First-principles data

Rb2CrU2Se6 (space group C2/m)
functional: r2SCAN+rVV10
formation energy per atom: -1.4 eV per atom

Rb4MgF6 (space group R-3c)
functional: r²SCAN
formation energy per atom: -3.2 eV per atom

PuBaCl6 (space group R-3, #148)
functional: r2SCAN+U
formation energy per atom: -2.3 eV per atom

PtNb2Ti5 (space group I4/mmm, #139)
functional: r²SCAN
formation energy per atom: -0.3 eV per atom

RbPaOSe2 (space group P21/m)
functional: r2SCAN+rVV10
formation energy per atom: -2.2 eV per atom

SnCuPtNi (space group F-43m, #216)
functional: r²SCAN
formation energy per atom: -0.2 eV per atom

Bi2Cs5At (space group I4/mcm, #140)
functional: r2SCAN+rVV10
formation energy per atom: -0.8 eV per atom

TaOSe (space group P21/c, #14)
functional: r2SCAN+rVV10
formation energy per atom: -1.9 eV per atom

TmS (space group Fm-3m)
functional: r²SCAN
formation energy per atom: -2.2 eV per atom

UGdRa2O6 (space group Fm-3m, #225)
functional: r2SCAN+U
formation energy per atom: -3.5 eV per atom

Au4AgBa (space group F-43m, #216)
functional: r²SCAN
formation energy per atom: -0.4 eV per atom

AuCsBr2F (space group I4/mmm, #139)
functional: r2SCAN+rVV10
formation energy per atom: -1.3 eV per atom

Bi4Y2S9 (space group P-3c1, #165)
functional: r2SCAN+rVV10
formation energy per atom: -1.1 eV per atom

MgFePt2 (space group P4/mmm)
functional: r²SCAN
formation energy per atom: -0.6 eV per atom

Zn4Au5Zr (space group P4/mmm, #123)
functional: r²SCAN
formation energy per atom: -0.3 eV per atom

LaBS3O12 (space group C2/c, #15)
functional: r²SCAN
formation energy per atom: -2.0 eV per atom